{"compound": "monoclinic ordered Ba₅Sb₀.₅P₃.₅", "space_group": "C2", "method": "r2SCAN", "formation energy per atom [eV per atom]": -1.3}
{"compound": "trigonal ordered Cd₀.₈₇₅Zn₀.₁₂₅Te", "space_group": "P3m1", "method": "PET-MAD-S 1.6 (machine-learned potential)", "formation energy per atom [eV per atom]": -0.6}